DFT results

r2SCAN gives Ba2SnPbO6 (Fm-3m) a ΔH_f of -2.21 eV per atom.
PBE gives Ga5Al2P2As5 (R3m) a ΔH_f of -0.41 eV per atom.
r2SCAN predicts that Mo2Ti2Si3Ge (Pm) (remark: doubtful: it includes the strain energy of another functional's geometry) has a ΔH_f of -0.29 eV per atom.
PBE predicts that TiNb2Mo3Co7 (R3m) (remark: doubtful) has a ΔH_f of -0.14 eV per atom.